DFT results

According to a hydrogen-like model (on r2SCAN+rVV10's band mass), a bromine-on-tellurium substitution (Br_Te) in rhombohedral SrBi2Te4 (R-3m) (remark: a hydrogen-like estimate) has a defect's deepest level by HSE06, from the nearer band edge of 0.00 eV and a Br's donor level below the conduction-band bottom, by HSE06 of 0.00 eV.

According to a hydrogen-like model (on r2SCAN's band mass), an aluminum-on-zinc substitution (Al_Zn) in tetragonal ZnIn2SnP4 (I-42m) (remark: a hydrogen-like estimate) has a defect's deepest level by HSE06, from the nearer band edge of 0.01 eV and a Al's donor level below the conduction-band bottom, by HSE06 of 0.01 eV.

At the a hydrogen-like model (on r2SCAN+rVV10's band mass) level, a sulfur-on-bismuth substitution (S_Bi) in tetragonal Ba4Bi2O (I4mm) (remark: a hydrogen-like estimate) shows a defect's deepest level by HSE06, from the nearer band edge of 0.01 eV and a S's donor level below the conduction-band bottom, by HSE06 of 0.01 eV.

At the the study of a defect in HSE06 (with r2SCAN's lattice and size correction) level, interstitial Cu in Ag2MgGeO4 (I-4) shows a defect's deepest level by HSE06, from the nearer band edge of 0.55 eV.